First-principles data

Crystal & Symmetry & Functional & Result \\
\hline
Ga6 In1 N7 & R3m, #160 & PET-OMAD-S+D3(BJ) (machine-learned potential) & shear modulus (VRH average) 88.60 GPa; Hill Young's modulus E$_H$ 227.8 GPa; single-crystal elastic constant C11 316.4 GPa; single-crystal elastic constant C12 113.9 GPa; single-crystal elastic constant C13 92.07 GPa; single-crystal elastic constant C33 363.8 GPa \\
Bi3 La4 Te1 & P2/c, #13 & DFT-r2SCAN & mean atomic volume 36.3 A^3/atom \\